First-principles data

clean TiN(100) surface, reaction Hf(MeCp)2Me2 → C14H19Hf* + H* (by C-H scission, on the surface's metal atoms; Hf(MeCp)2Me2 = dimethylbis(methylcyclopentadienyl)hafnium), surface cell area 1.78 nm²; optB88-vdW//r2SCAN+rVV10 (remark: r2SCAN+rVV10 missed its lab check on barriers); activation barrier relative to the adsorbed state 1.54 eV; transition-state energy relative to the separated reactants 0.33 eV
m-HfO2(-111) with surface hydroxyls present as bridging OH (2.3 nm⁻²) and terminal OH (2.3 nm⁻²), reaction C4H9S* → C4H8 + S* + H* at a full inhibitor layer of butanethiol (bound by BuSH + OH* → C4H9S* + H2O; 3.8 per nm²), surface cell area 1.31 nm²; optB88-vdW//r2SCAN+rVV10 (remark: r2SCAN+rVV10 missed its lab check on layers' densities and losses); energy barrier 2.61 eV; reaction energy ΔE, products in the adsorbed state 1.82 eV; ΔE_rxn to the separated products 2.60 eV; desorption energy E_des of the gas-phase product 0.78 eV
Cl-terminated α-cristobalite SiO2(101) (4.9 Cl/nm²), reaction RuO4 → RuO4 (which only trades O with the surface, and is left with no bond to it), surface cell area 1.63 nm²; optB88-vdW//r2SCAN+rVV10 (remark: r2SCAN+rVV10 missed its lab check on barriers); activation barrier relative to the adsorbed state 2.73 eV; transition-state energy relative to the separated reactants 2.30 eV